Formula & System & Theory & Remark & Arrhenius activation energy Ea with the adsorbed state as initial state, T = 250 °C [eV] & log10 of the prefactor of the reaction from the adsorbed state in s⁻¹ at 250 °C & log10[k(250 °C)/s⁻¹] for the adsorbed precursor state reacting & lg(k_rev/s⁻¹), T = 250 °C & Decadic logarithm of the reaction probability per incident molecule at 250 °C \\
\hline
OH-terminated amorphous SiO2 (4.1 OH nm⁻²) & reaction [C3H8Si]H* + RuO4 → [C3H8Si]ORuO2(OH)* at a full inhibitor layer of (dimethylamino)trimethylsilane (bound by SiMe3(NMe2) + H* → SiC3H9* + C2H7N; 2.8 per nm²), less one molecule per cell,, 1.45 nm² cell, gas at 10 Pa & transition-state theory on r2SCAN+rVV10 & not checked against measurements; one patch of a glass that a learned potential made; the slab has a lower form; with estimated vibrations & 1.22 & 11.6 & -0.2 & -2.2 & -11.9 \\